{"compound": "substrate-free HfO2 film with a thickness of 8 cation layers, cut parallel to the (110) plane of the polar Pca21 crystal", "system": "polar axis c, with 3 × (O replaced by NH) on each face per 36 Å² cell", "method": "one-shot HSE06 on r2SCAN+rVV10 orbitals and geometries", "remark": "not checked against measurements; sensitive to the arrangement of H; the k-mesh can miss a band edge", "ionisation energy I (mean of top and bottom faces) [eV]": 5.94, "depth of the conduction band minimum below the vacuum level, averaged over both faces [eV]": 1.32, "computed energy band gap (counting any surface states) [eV]": 4.62}
{"compound": "substrate-free ZrO2 film with a thickness of 8 cation layers, cut parallel to the (011) plane of the polar Pca21 crystal", "system": "polar axis c, with 5 H2O taken up on each face per 38 Å² cell", "method": "r2SCAN+rVV10", "remark": "not checked against measurements; some molecules are loosely bound and turn easily; sensitive to the arrangement of H; the k-mesh can miss a band edge", "ionisation energy EI on the P+ side [eV]": 4.60, "VBM depth below the vacuum level of the negative polar face [eV]": 6.67, "electron affinity of the positive polar surface [eV]": 1.44, "Eea (negatively polarised face) [eV]": 3.51, "computed energy band gap (counting any surface states) [eV]": 3.15}
{"compound": "substrate-free Hf0.5Zr0.5O2 film with a thickness of 3 cation layers, cut parallel to the (001) plane of the polar Pca21 crystal", "system": "polar axis c, Hf and Zr in alternate planes, bare", "method": "r2SCAN+rVV10", "remark": "the same calculation in HSE06 missed its lab check; it may have no barrier to the lower form; only metastable; the k-mesh can miss a band edge", "E_vac − E_VBM(bulk) at the positive polar surface [eV]": 6.32, "depth of the bulk valence band maximum below the vacuum level of the negative polar face [eV]": 8.70}
{"compound": "free-standing (0001) film of 5 cation layers cut from layered hexagonal (P63/mmc) ZnO", "system": "indexed on a 3.4 × 3.4 × 4.4 Å cell, bare", "method": "r2SCAN+rVV10", "remark": "the same calculation in HSE06 missed its lab check; the k-mesh can miss a band edge", "bulk-referenced ionization potential (average of the two surfaces) [eV]": 5.69}
{"compound": "a free-standing (101) film of 6 cation layers cut from tetragonal (P42/nmc) HfO2", "system": "indexed on a 3.6 × 3.6 × 5.2 Å cell, bare, doped with 1 Ba for Hf and 1 O vacancy per 45 Å² cell, dopants in the middle layers", "method": "one-shot HSE06 on r2SCAN+rVV10 orbitals and geometries", "remark": "not checked against measurements; includes the doped film's leaving its phase; the k-mesh can miss a band edge", "ionization potential (IP) at the face with the higher vacuum level [eV]": 7.26, "depth of the valence band maximum below the lower of the two surface vacuum levels [eV]": 7.15, "electron affinity referenced to the higher of the slab's two vacuum levels [eV]": 1.85, "electron affinity (EA) on the lower-vacuum-level side [eV]": 1.74, "computed energy band gap (counting any surface states) [eV]": 5.41}
{"compound": "substrate-free ultrathin film of anatase-type TiO2 (parent space group I41/amd, (112) orientation, 6 cation layers)", "system": "with 1 × (O added as a peroxide) on each face per 29 Å² cell", "method": "HSE06 on r2SCAN+rVV10 geometries", "remark": "not checked against measurements; the k-mesh can miss a band edge", "ionisation energy I (mean of top and bottom faces) [eV]": 8.91, "depth of the conduction band minimum below the vacuum level, averaged over both faces [eV]": 5.14, "computed energy band gap (counting any surface states) [eV]": 3.76}